Calculated properties

calcite-type GaBO3, temperature: 300
functional: Boltzmann equation in r2SCAN
average κL at 300 K (BTE, r2SCAN): 17.14 W/m·K
lowest principal lattice thermal conductivity at 300 K from the phonon Boltzmann equation with r2SCAN force constants: 16.95 W/m·K
lattice thermal conductivity anisotropy ratio κ_max/κ_min at 300 K (BTE, r2SCAN): 1.03
mean relative spectral width of the phonon modes at 300 K from Boltzmann transport theory at the r²SCAN level: 1.09 %
off-diagonal share of the lattice thermal conductivity at 300 K from r2SCAN Boltzmann transport: 2.10 %